Calculations on Ba3Mn4Cd2As4 (I4/mmm) with DFT (r2SCAN) yield a maximum local magnetic moment of 3.93 μ_B, a saturation magnetisation μ_0M_s of 0.00 T, a magnitude of the spin polarisation of the Fermi-level density of states of 0.00 % and an E(lowest non-FM order) − E(FM) of -378 meV per magnetic atom.
With DFT (r2SCAN), we obtain for Sc2CrMoN5 (No. 2) a crystal density of 5.01 g/cm3, an E_compound − E_competing phases of 118 meV atom⁻¹ and an atomization energy per atom of 5.77 eV/atom.
Calculations on Pd3AgSe (No. 205) with PBEsol+DMFT at 600 K with a fixed double counting yield a smaller of the magnetic-ion shares of the valence and conduction band edge states in DMFT, taken as 0 when no gap exists or a wide band sets it of 0.00 %.
Calculations on Mn3Pd (No. 115) with LDA, by a search for non-collinear orders yield a M_tot (noncollinear) of 0.00 μB per formula unit.
Calculations on SrTaSO7 (No. 1) with DFT (r2SCAN) yield a mean atomic volume of 13.4 Å^3/atom.
Calculations on sodium ferrite (NaFeO2) (No. 159) with DFT (r2SCAN) yield a G-modulus of 22 GPa and a Young modulus of 55 GPa.
Calculations on LaMnF6 (P21/m) with r2SCAN+U yield a net magnetization of 0.00 μ_B/atom.
Calculations on PbRu2O6 (No. 162) with hybrid DFT (HSE06) yield a mean atomic volume of 13.6 Å^3/atom.
Calculations on the (210) surface of cubic PbTiO3 (Pm-3m) with DFT (r2SCAN) yield a surface energy per unit area of 0.84 J/m².
Calculations on hexagonal tricopper phosphide with r2SCAN+rVV10 yield a crystal density of 7.58 g/cm3, an atomization energy per atom of 4.03 eV/atom and a DOS at the Fermi level of 0.077 per eV per atom. Measurements on it find a density of 7.147 g/cm³.
Calculations on a (10-11)-oriented surface of HfTi2 (No. 191) with DFT (r2SCAN) yield a work function Φ of 3.93 eV.
With r2SCAN+rVV10, we obtain for Y2MoO5(O2) (No. 9) a crystal density of 5.14 g/cm3, an E_compound − E_competing phases of 112 meV atom⁻¹ and an atomization energy per atom of 6.29 eV/atom.